First-principles data

Calculations on Cu2ZrPd (P4/mmm) with EAM (force field) (remark: doubtful: the cell and its end members may not have kept one structure) yield a ΔH$_{mix}$ relative to CuZr (Pm-3m) and CuPd (Pm-3m) of -119.1 meV atom⁻¹.